DFT results

HSE06 run on indium nitride (InN) (F-43m), -1.2% (001) biaxial strain finished: theoretical E_gap = 0.5 eV [expt.: unstrained InN (zincblende, F-43m): band gap 0.61 eV (direct)]
r²SCAN run on In4Al3As2Sb5 (R3m), +1% uniaxial strain along [0001] finished: lattice constant a = 4.416 angstrom, c lattice constant = 76.87 angstrom, theoretical density = 4.984 g/cm3, mean NN distance = 2.675 angstrom, minimum first-shell distance around As = 2.483 angstrom, longest As–neighbour distance in the first coordination sphere = 2.690 angstrom
LDA run on intermetallic Nb5Mo (Cmmm) finished: density of electronic states g(E) within roughly 0.4 eV on either side of the Fermi level = 1.200 states/eV per atom
PET-OMat-S (machine-learned potential) run on strontium calcium telluride SrCa5Te6 (C2/m) (remark: without LO-TO splitting) finished: highest phonon wavenumber at q = 0 (without LO–TO splitting) = 206 1/cm
MACE-MPA-0 (machine-learned potential) run on intermetallic SrMgNiGa (R3m) finished: bulk modulus B = 37 GPa
TASK run on InAl2Se3 (C2/m) finished: theoretical E_gap = 2.5 eV
PBEsol run on intermetallic ZrTiPd (I4mm) finished: volume = 17 A^3/atom
PBEsol run on GaAl3Sb4 (Pmm2) (remark: doubtful) finished: static εr = 15